| Compound | Space group | System | Method | Result |
|---|---|---|---|---|
| KGeF6 | R-3m, No. 166 | - | r²SCAN | calculated bandgap energy 0.00 eV |
| Mn3OF5 | P-1 | - | r2SCAN+U | plasma frequency ωp 1.01 eV; rms band velocity at the Fermi level 1.77 ×10⁵ m/s; λ × ρ0 89.7 ×10⁻¹⁶ Ω m²; lowest free-carrier plasma energy 0.66 eV; largest principal plasma frequency 1.32 eV; resistivity–mean free path product along the best axis 56.4 ×10⁻¹⁶ Ω m² |
| ScIrSi | Pnma, No. 62 | - | r²SCAN | nearest-neighbour Ir–Si distance 2.43 Å; nearest-neighbour Sc–Si distance 2.79 Å |
| CaMnO2Cl | C2/m, No. 12 | - | r2SCAN with spin–orbit coupling | magnetocrystalline anisotropy constant 0.69 MJ/m³; MCA energy 0.35 meV per magnetic atom |
| Sc4CuAuC2 | P-6m2, No. 187 | - | r²SCAN | Vzz at the Cu nucleus 2.87 ×10²¹ V/m²; EFG asymmetry (Cu) 0.00; magnitude of the Cu quadrupole coupling constant 15.3 MHz; highest pure quadrupole resonance frequency of copper 7.63 MHz; Vzz at the C nucleus 0.69 ×10²¹ V/m²; EFG asymmetry (C) 0.00 |
| PuVO5 | C2/c | - | r2SCAN+U | Pu local moment 2.71 Bohr magnetons |
| Au2Sn3 | C2/m, No. 12 | - | r²SCAN | nearest-neighbour Au–Sn distance 2.72 Å |
| RhTi2S4 | C2/m, No. 12 | - | r²SCAN | C44 69.3 GPa; C55 70.2 GPa; C66 50.9 GPa; C15 -1.3 GPa; C25 11.2 GPa; C35 18.4 GPa |
| Zr10IrSb5 | I422, No. 97 | 193Ir Mössbauer spectrum | r²SCAN | isomer shift at Ir nuclei with respect to a metallic Ir absorber 1.39 mm/s |
| KGeTe3 | P-1, No. 2 | - | r2SCAN+rVV10 | hydrostatic pressure coefficient of the energy gap -85.5 meV/GPa; calculated volume deformation potential of the band gap aV 1.45 eV; calculated derivative of the smallest direct gap with respect to ln V 0.36 eV; inverse volume compressibility 17.0 GPa |
| CsZnMnCl5 | C2/c, No. 15 | - | r2SCAN+U+rVV10 | energy above the hull (EAH) 43 meV atom⁻¹; theoretical density 3.21 g/cm3 |
| CsFe(SeO4)2 | P-3m1 | - | r2SCAN+U | Vzz at the Se nucleus -7.69 ×10²¹ V/m²; EFG asymmetry (Se) 0.02 |
| Ho5Os4Ge10 | P4/mbm, No. 127 | - | r²SCAN | occupation n_5d per Ho atom 2.1; Ho 5d-band center vs. EF (occupied states) -2.86 eV; occupation n_5d per Os atom 7.2; Os 5d-band center vs. EF (occupied states) -2.62 eV; occupation n_4s per Ge atom 1.4; Ge 4s-band center vs. EF (occupied states) -8.93 eV |
| Sb2AsS2 | C2/m, No. 12 | 121Sb Mössbauer spectrum | r2SCAN+rVV10 | average Mössbauer isomer shift (IS) referenced to InSb -4.96 mm/s |
| Ca2NiPd3Ga4 | P-4m2, No. 115 | - | r²SCAN | Ni local moment 0.18 Bohr magnetons |
| CeYSe2 | R-3m, No. 166 | - | r2SCAN+rVV10 | formation energy -2.10 eV per atom |
| AuSn6Se3S2 | C2/m, No. 12 | 119Sn Mössbauer spectrum | r2SCAN+rVV10 | average isomer shift relative to CaSnO3 or SnO2 3.28 mm/s |
| C4H4N4O2 | P21/c, No. 14 | - | r2SCAN+rVV10 | Bader partial charge averaged over C sites 0.82 e; Bader partial charge averaged over H sites 0.33 e; Bader partial charge averaged over O sites -0.51 e; Bader partial charge averaged over N sites -0.89 e |
| NpBPO | Pmc21 | - | r²SCAN | DOS at EF with SOC 0.11 per eV per atom |
| UCuSn | P63/mmc, No. 194 | - | r²SCAN | C11 157 GPa; C12 57.8 GPa; C13 52.4 GPa; C33 85.4 GPa; C44 48.6 GPa |
| RbCeZnSe3 | Cmcm, No. 63 | - | r2SCAN+rVV10 shifted to the HSE06 gap | direct optical absorption onset E_onset at 1 μm⁻¹ 3.18 eV; calculated E_onset − Eg 0.14 eV; direct optical absorption onset E_onset at 10 μm⁻¹ 5.01 eV; optical absorption coefficient for vertical transitions at a wavelength of 589 nm 0.00 per μm; ideal solar cell efficiency for a 0.5 μm thick absorber with direct absorption only 1.8 % |
| LaMg3As3 | R-3, No. 148 | - | r2SCAN+rVV10 | magnitude of the Mg quadrupole coupling constant 2.83 MHz; highest pure quadrupole resonance frequency of magnesium 0.804 MHz; Vzz at the As nucleus -3.28 ×10²¹ V/m²; EFG asymmetry (As) 0.78; magnitude of the As quadrupole coupling constant 24.6 MHz; highest pure quadrupole resonance frequency of arsenic 13.5 MHz |
| KLiTe | P4/nmm, No. 129 | - | r2SCAN+rVV10 | Bader partial charge averaged over K sites 0.78 e; Bader partial charge averaged over Li sites 0.88 e; Bader partial charge averaged over Te sites -1.65 e |
| IrPd5 | P-6m2 | - | r²SCAN | R at λ = 450 nm 66 %; R at λ = 550 nm 66 %; R at λ = 633 nm 69 %; R at λ = 650 nm 69 % |